We ran optPBE-vdW on Fe12Ga2SiGe (space group I4/mmm) (spins ferromagnetic) and found that its density of states within about 0.4 eV of the Fermi level is 0.959 states/eV per atom, its spin polarisation near the Fermi level is -11.94 % and its largest spin moment on one atom is 2.478 μB. We ran rev-vdW-DF2 on MnS$_{2}$Se$_{4}$Ta$_{2}$ (space group P3m1, trigonal) (antiferromagnetic order between adjacent (0001) planes) and found that its density of states within about 0.4 eV of the Fermi level is 0.657 states/eV per atom, its largest spin moment on one atom is 2.575 μB and its energy relative to the ferromagnetic start is -2.82 meV per Mn atom.